Simulation summary

Compound; Symmetry; Case; experiment; Method; Computed smallest direct gap [eV]
ordered ZnGe0.5Si0.5N2; #4; -; -; DFT-PBEsol; 2.675
ordered GaTe0.25Se0.5S0.25; -; nanosheet; -; DFT (r2SCAN); 1.898
scandium indium nitride Sc2InN3; #139; -0.5% biaxial strain parallel to (001); -; DFT-PBE; 0.562
GeSi2N4; #6; +2.4% (001) biaxial strain, out-of-plane dimension fixed; -; DFT-PBEsol; 3.338
Hg3SO6; #152; -; -; DFT (LDA); 0.887
α-KHF2; -; under uniaxial strain of +1.5% in the [100] direction; -; HSE06@PBE; 9.094
aluminum gallium tungsten oxide Al3Ga3WO12; #146; -; -; DFT-PBE; 3.173
ordered Hf0.5Zr0.5O2; #7; under uniaxial strain of +2% in the [010] direction; -; GW (G₀W₀@PBE); 5.754
Mg2ZrSiO6; #146; at the lattice parameters of Mg2GeSiO6; -; DFT (r2SCAN); 5.670
bismuth aluminum oxide BiAlO3; #148; pressurized to 4.5 GPa; -; DFT-PBEsol; 3.051
lanthanum yttrium gallium oxide LaYGa2O6; #155; -; -; DFT-PBEsol; 3.435
ordered Ge1.5Si1.5N4; #6; under uniaxial strain of -0.5% in the [001] direction; -; DFT-PBEsol; 3.240
chalcopyrite ZnGeP2; -; -; smallest direct gap 2.37 eV (chalcopyrite, 300 K, A transition, pseudodirect material); HSE06@PBE; 2.046
ordered W0.5Mo0.5O2; #187; -2% biaxial strain parallel to (0001); -; GW (G₀W₀@PBE); 2.236
ZrSi3O8; P-4m2; on the lattice of GeSi3O8; -; PBE0@PBE; 7.338
SnSi3C4; P-43m; +0.5% biaxial strain in the (111) plane; -; GFN1-xTB (tight binding); 2.079